Simulation summary

YAl3N4 (space group Cm, no. 8), Ce-on-Y substitution (Ce_{Y}), ordered alloy by DD-RSH-CAM (remark: less sure for a partly filled d or f shell; not checked against measurements) => trap level Et − Ev (+1/0) 2.92 eV, trap depth Ec − Et (+1/0) 1.34 eV
sapphire (Al2O3), Ta in an interstitial position (Ta_{i}), total magnetization (μB): 2 for q = +1, 1 for q = 0 by DD-r2SCAN => trap level Et − Ev (+1/0) 8.30 eV, trap depth Ec − Et (+1/0) 1.85 eV
4H-SiC, O–C complex (O_{i}–C_{i}), total magnetization (μB): 1 for q = -1, 0 for q = -2 by hybrid DFT (HSE06) => trap level Et − Ev (−1/−2) 2.93 eV, trap depth Ec − Et (−1/−2) 0.21 eV
anatase (TiO2), Y-on-Ti substitution (Y_{Ti}), total magnetization (μB): 1 for q = 0, 0 for q = -1 by DD-r2SCAN (remark: the same atoms are lower as another defect) => trap level Et − Ev (0/−1) 1.19 eV, trap depth Ec − Et (0/−1) 2.78 eV